Simulation summary

La6ZnGa3 (P2_1/m, No. 11) / r2SCAN meta-GGA / La 5d projected DOS at the Fermi level (states/eV per La atom) 0.85 / La 4f projected DOS at the Fermi level (states/eV per La atom) 0.11 / Zn 3d projected DOS at the Fermi level (states/eV per Zn atom) 0.012 / Ga 4s projected DOS at the Fermi level (states/eV per Ga atom) 0.024 / Ga 4p projected DOS at the Fermi level (states/eV per Ga atom) 0.37
YNi4In (Cmmm, No. 65) / r2SCAN meta-GGA / Y 4d projected DOS at the Fermi level (states/eV per Y atom) 0.46 / Ni 3d projected DOS at the Fermi level (states/eV per Ni atom) 0.63 / In 5s projected DOS at the Fermi level (states/eV per In atom) 0.066 / In 5p projected DOS at the Fermi level (states/eV per In atom) 0.29
Ba2Pt5Au5 (Pmmm, No. 47) / r2SCAN meta-GGA / Ba 5d projected DOS at the Fermi level (states/eV per Ba atom) 0.098 / Pt 5d projected DOS at the Fermi level (states/eV per Pt atom) 0.64 / Au 5d projected DOS at the Fermi level (states/eV per Au atom) 0.14
Mg5Zn4Ga (P4/mmm, No. 123) / r2SCAN meta-GGA / Zn 3d projected DOS at the Fermi level (states/eV per Zn atom) 0.004 / Ga 4s projected DOS at the Fermi level (states/eV per Ga atom) 0.093 / Ga 4p projected DOS at the Fermi level (states/eV per Ga atom) 0.39
Ca5LaAu6 (Cmmm, No. 65) / r2SCAN meta-GGA / Ca 3d projected DOS at the Fermi level (states/eV per Ca atom) 0.54 / La 5d projected DOS at the Fermi level (states/eV per La atom) 1.31 / La 4f projected DOS at the Fermi level (states/eV per La atom) 0.14 / Au 5d projected DOS at the Fermi level (states/eV per Au atom) 0.063
Mg5Ag4 (P6_3/mcm, No. 193) / r2SCAN meta-GGA / Ag 4d projected DOS at the Fermi level (states/eV per Ag atom) 0.017
Hf3Zr3GeSb2 (P-62m, No. 189) / r2SCAN meta-GGA / Hf 5d projected DOS at the Fermi level (states/eV per Hf atom) 0.39 / Zr 4d projected DOS at the Fermi level (states/eV per Zr atom) 0.47 / Ge 4s projected DOS at the Fermi level (states/eV per Ge atom) 0.005 / Ge 4p projected DOS at the Fermi level (states/eV per Ge atom) 0.053 / Sb 5s projected DOS at the Fermi level (states/eV per Sb atom) 0.004 / Sb 5p projected DOS at the Fermi level (states/eV per Sb atom) 0.054
Na2UHf2Te6 (C2/m, No. 12) / r²SCAN+rVV10 / U 6d projected DOS at the Fermi level (states/eV per U atom) 0.68 / U 5f projected DOS at the Fermi level (states/eV per U atom) 0.25 / Hf 5d projected DOS at the Fermi level (states/eV per Hf atom) 1.07 / Te 5s projected DOS at the Fermi level (states/eV per Te atom) 0.005 / Te 5p projected DOS at the Fermi level (states/eV per Te atom) 0.082
La2NiRh (P2_1/m, No. 11) / r2SCAN meta-GGA / La 5d projected DOS at the Fermi level (states/eV per La atom) 0.66 / La 4f projected DOS at the Fermi level (states/eV per La atom) 0.068 / Ni 3d projected DOS at the Fermi level (states/eV per Ni atom) 0.24 / Rh 4d projected DOS at the Fermi level (states/eV per Rh atom) 0.18
Sr2IrZn6 (P-3m1, No. 164) / r2SCAN meta-GGA / Sr 4d projected DOS at the Fermi level (states/eV per Sr atom) 0.63 / Ir 5d projected DOS at the Fermi level (states/eV per Ir atom) 0.44 / Zn 3d projected DOS at the Fermi level (states/eV per Zn atom) 0.008
Ni2PtCu (I-4m2, No. 119) / r2SCAN meta-GGA / Ni 3d projected DOS at the Fermi level (states/eV per Ni atom) 0.99 / Pt 5d projected DOS at the Fermi level (states/eV per Pt atom) 0.50 / Cu 3d projected DOS at the Fermi level (states/eV per Cu atom) 0.26
Mg2Rh2Ga (P4/mbm, No. 127) / r2SCAN meta-GGA / Rh 4d projected DOS at the Fermi level (states/eV per Rh atom) 0.27 / Ga 4s projected DOS at the Fermi level (states/eV per Ga atom) 0.033 / Ga 4p projected DOS at the Fermi level (states/eV per Ga atom) 0.24
EuTiV2O8 (C2, No. 5) / r2SCAN meta-GGA / Eu 5d projected DOS at the Fermi level (states/eV per Eu atom) 0.018 / Eu 4f projected DOS at the Fermi level (states/eV per Eu atom) 4.43 / Ti 3d projected DOS at the Fermi level (states/eV per Ti atom) 0.72 / V 3d projected DOS at the Fermi level (states/eV per V atom) 0.35 / O 2p projected DOS at the Fermi level (states/eV per O atom) 0.033
LaIr6Ge4 (P-6m2) / r2SCAN meta-GGA / La 5d projected DOS at the Fermi level (states/eV per La atom) 0.20 / La 4f projected DOS at the Fermi level (states/eV per La atom) 0.040 / Ir 5d projected DOS at the Fermi level (states/eV per Ir atom) 0.43 / Ge 4s projected DOS at the Fermi level (states/eV per Ge atom) 0.026 / Ge 4p projected DOS at the Fermi level (states/eV per Ge atom) 0.095
NbMoNi6 (Pmm2) / r2SCAN meta-GGA / Nb 4d projected DOS at the Fermi level (states/eV per Nb atom) 0.45 / Mo 4d projected DOS at the Fermi level (states/eV per Mo atom) 1.15 / Ni 3d projected DOS at the Fermi level (states/eV per Ni atom) 0.52
LaMgPt (P-62m) / r2SCAN meta-GGA / La 5d projected DOS at the Fermi level (states/eV per La atom) 1.24 / La 4f projected DOS at the Fermi level (states/eV per La atom) 0.15 / Pt 5d projected DOS at the Fermi level (states/eV per Pt atom) 0.17
alpha-tungsten monoboride (I4_1/amd, No. 141) / r2SCAN meta-GGA / W 5d projected DOS at the Fermi level (states/eV per W atom) 0.47 / B 2p projected DOS at the Fermi level (states/eV per B atom) 0.070
Sr2Pd3AgGa4 (P-4m2, No. 115) / r2SCAN meta-GGA / Sr 4d projected DOS at the Fermi level (states/eV per Sr atom) 0.50 / Pd 4d projected DOS at the Fermi level (states/eV per Pd atom) 0.23 / Ag 4d projected DOS at the Fermi level (states/eV per Ag atom) 0.074 / Ga 4s projected DOS at the Fermi level (states/eV per Ga atom) 0.066 / Ga 4p projected DOS at the Fermi level (states/eV per Ga atom) 0.62
Ca5PtAu2 (Pbam, No. 55) / r2SCAN meta-GGA / Ca 3d projected DOS at the Fermi level (states/eV per Ca atom) 0.39 / Pt 5d projected DOS at the Fermi level (states/eV per Pt atom) 0.055 / Au 5d projected DOS at the Fermi level (states/eV per Au atom) 0.030
Sr3Au8Ga3 (C2/m, No. 12) / r2SCAN meta-GGA / Sr 4d projected DOS at the Fermi level (states/eV per Sr atom) 0.44 / Au 5d projected DOS at the Fermi level (states/eV per Au atom) 0.079 / Ga 4s projected DOS at the Fermi level (states/eV per Ga atom) 0.080 / Ga 4p projected DOS at the Fermi level (states/eV per Ga atom) 0.63
NiPt12O16 (P-1) / r²SCAN+U / Ni 3d projected DOS at the Fermi level (states/eV per Ni atom) 0.007 / Pt 5d projected DOS at the Fermi level (states/eV per Pt atom) 0.44 / O 2p projected DOS at the Fermi level (states/eV per O atom) 0.23
Ca2Hg (Pnma, No. 62) / r2SCAN meta-GGA / Ca 3d projected DOS at the Fermi level (states/eV per Ca atom) 0.74 / Hg 5d projected DOS at the Fermi level (states/eV per Hg atom) 0.010
CaCu3Zn2 (P6/mmm) / r2SCAN meta-GGA / Ca 3d projected DOS at the Fermi level (states/eV per Ca atom) 0.36 / Cu 3d projected DOS at the Fermi level (states/eV per Cu atom) 0.088 / Zn 3d projected DOS at the Fermi level (states/eV per Zn atom) 0.009
MnPd3Au (C2/c) / r2SCAN meta-GGA / Mn 3d projected DOS at the Fermi level (states/eV per Mn atom) 0.12 / Pd 4d projected DOS at the Fermi level (states/eV per Pd atom) 0.32 / Au 5d projected DOS at the Fermi level (states/eV per Au atom) 0.12